ZrMnCoSn (F-43m) by GGA-PBEsol (remark: doubtful: the cells may be in different spin or electronic states, so their differences needn't come from the stated change) => volume 14.8 Å³ per atom
VW3 (Immm) by r²SCAN => volume 15.3 Å³ per atom
LaNiSnN (P4/nmm) by r²SCAN => calculated band gap 0.00 eV
NbFeCo4 (F-43m) by PET-OMat-S (machine-learned potential) => longitudinal wave speed cL in a polycrystal 5.443 km s⁻¹, polycrystalline transverse sound velocity 2.732 km s⁻¹, elastic-constant Debye temperature TD 395.8 K
La2ScGaC (P4/mmm) by PET-OMAD-S (machine-learned potential) => volume 24.0 Å³ per atom
ZrTiSi4 (Amm2), 1 + 1 superlattice by r²SCAN => volume 15.5 Å³ per atom
MnIr5 (Cmmm) by GGA-PBEsol => density ρ 20.63 g/cc, mean distance to the closest neighbouring atom 2.662 Å, cell parameter a 3.796 Å, unit-cell edge length b 11.35 Å, lattice parameter c 3.794 Å, mean separation ⟨d⟩ between iridium and its 12 closest neighbors 2.683 Å
MnFeNi4GaSi (P4/mmm), 1 + 1 superlattice by HSE (remark: doubtful: it includes the strain energy of another functional's geometry) => heat of formation -0.38 eV atom⁻¹
rock-salt ScN by revTPSS => calculated band gap 0.00 eV; vs measured: band gap 0.9 eV
Co2AsTe2, 2D sheet by r2SCAN+rVV10 => work function Φ 4.76 eV
orthorhombic InVO4 by LAK => hole conductivity effective mass (directional harmonic mean) 1.447 m₀
SnGeTe2, sheet, two layers, parallel, Sn over Te by r2SCAN+rVV10 (remark: doubtful) => ionization potential 4.82 eV